Computed values

| Crystal | Space group | System | Functional | Remark | Lowest optical phonon at the zone centre (negative if imaginary) [cm⁻¹] |
|---|---|---|---|---|---|
| Mo₆W | No. 12 | - | PET-OMat-S (machine-learned potential) | - | 108.7 |
| AlCl₄F₄K₂Sc | No. 139 | - | PET-MAD-S 1.6 (machine-learned potential) | - | -39.51 |
| AlLa₄NO₈Si | No. 14 | - | HSE06 | - | 66.96 |
| Ir5Ni | Cmmm | - | SevenNet-0 (machine-learned potential) | - | 67.40 |
| ordered WS₁.₇₅Te₀.₂₅ | No. 156 | - | rVV10 | - | 15.52 |
| COV₂ | No. 194 | - | PET-MAD-S 1.6 (machine-learned potential) | - | 93.10 |
| Cu₂GeSe₄Sr | No. 121 | - | PBEsol | - | 26.71 |
| Ag9Cu | Pmmm | - | GFN1-xTB (tight binding) | - | 24.67 |
| chromium diselenide | - | two-dimensional crystal | PBEsol | not the ground state | 142.7 |
| Hf₃Sb₄ | No. 139 | - | PET-OMAD-S (machine-learned potential) | - | 57.16 |
| CaScCu2Ge2 | P-3m1 | - | MACE-MPA-0 (machine-learned potential) | - | 57.07 |
| K₉NTe₃ | No. 221 | - | PET-MAD-S 1.6 (machine-learned potential) | - | 49.27 |
| AlCu₃In₂Ir₆ | No. 12 | - | PET-OMat-S (machine-learned potential) | - | 44.54 |
| Co₄MnV₅ | No. 123 | - | MACE-MPA-0 (machine-learned potential) | doubtful: it relaxed to a cell whose proportions differ from the given one's by over 8% | 69.34 |
| CGeZr₂ MAX phase | - | - | HSE06 | - | 77.68 |
| C₄MoSiTi₂ | No. 12 | - | PET-OMat-S (machine-learned potential) | - | -29.00 |
| Ge₂O₆Zr | No. 162 | - | MACE-MPA-0 (machine-learned potential) | - | 160.2 |
| Ca4Pd3Zn | Pmm2 | - | SevenNet-0 (machine-learned potential) | - | 45.38 |
| Cu₆SbSn | No. 187 | - | SevenNet-l3i5 (machine-learned potential) | - | 55.30 |
| Ru₈V | No. 139 | - | PET-OMat-S (machine-learned potential) | - | 119.4 |
| RbMg4PAs2 | P4/mmm | - | MACE-MPA-0 (machine-learned potential) | - | 26.92 |
| AsCd₄P₂Rb | No. 166 | - | PET-OMat-S (machine-learned potential) | - | 40.58 |
| In3BNAs3 | Cm | - | PET-MAD-S 1.6 (machine-learned potential) | - | 36.94 |
| Ga₃N₈Y₅ | No. 21 | - | PET-OMat-S (machine-learned potential) | - | -226.8 |
| C₃Cr₂NTi₂ | No. 166 | - | MACE-MPA-0 (machine-learned potential) | - | 67.52 |
| CuIn₂KSe₄ | No. 121 | - | MACE-MPA-0 (machine-learned potential) | - | 34.55 |
| Ta2FeIr3 | Cmmm | - | PET-OMat-S (machine-learned potential) | - | 64.92 |
| UV₂ | No. 227 | uniaxially strained by +4.5% along [001], zero transverse strain | r²SCAN | - | 78.43 |
| BC₂Sc₂ | No. 139 | - | PBEsol | - | 211.2 |
| monoclinic benzene (C₆H₆) | - | - | r2SCAN+D3(BJ) | - | 38.75 |
| C₉H₉ClO₃ | No. 4 | at 2 gigapascals | r2SCAN+D3(BJ) | - | 48.29 |
| CoIn₈Sc₂ | No. 123 | - | PBEsol | - | 53.92 |